First-principles data

tricalcium tungstate (R-3) / r²SCAN+rVV10 / density-of-states mass of the electrons 4.12 mₑ / density-of-states mass of the holes 14.12 mₑ / electrons' least distance to the next band, among the states near their edge 0.14 eV / electron mass in the lightest direction 1.99 mₑ / electron mass in the heaviest direction 2.27 mₑ / distance from the electrons' edge to the other spin's 0.00 eV
dititanium carbide (Fd-3m) / r²SCAN+rVV10 / density 4.50 g/cm³ / energy above competing phases 8 meV/atom / cohesive energy 6.61 eV/atom / states at Fermi level 0.38 per eV per atom
Pt4Cu (I4/m) / r2SCAN / magnetic moment 0.0 μB per atom
NaInSe2 (R-3m) / r²SCANh / calculated band gap 2.0 eV